CaPdSn2 (space group Cmcm)
functional: PBE
volume: 24 Å³/atom